Simulation summary

Crystal	Symmetry	System	Theory	Calculated E_g [eV]
ZnCdCu2F8	No. 67	-	PBE	0.96
thortveitite-type Mg2As2O7	No. 12	-	GW (G₀W₀@PBE)	5.88
Li2NbBiO6	R3	+2% uniaxial strain along [0001]	PBE	1.71
ordered InSe0.5S0.5	No. 6	-	HSE06@PBE	1.15